First-principles data

r²SCAN+U run on Fe7O9F3 [R3] finished: V/N = 10.6 Å³/atom
r²SCAN+rVV10 run on LiVO₂(OH)₂ [No. 1] finished: V/N = 10.6 Å³/atom
r²SCAN+rVV10 run on ZnInSnN₃ [No. 9] finished: V/N = 14.1 Å³/atom
r2SCAN run on Na₂HgGeO₄ [No. 15] finished: V/N = 14.6 Å³/atom
r2SCAN run on Li₅Ag₃Be₄F₁₆·4H₂O [No. 1] finished: V/N = 10.9 Å³/atom
r2SCAN run on Cs₈Co₃FeW₃ReN₁₄ [No. 1] finished: V/N = 21.2 Å³/atom
r²SCAN+rVV10 run on LiHg₂InTe₄ [No. 82] finished: V/N = 33.5 Å³/atom
r2SCAN run on Co₁₈Au₂₀Ge₃ [No. 143] finished: V/N = 14.5 Å³/atom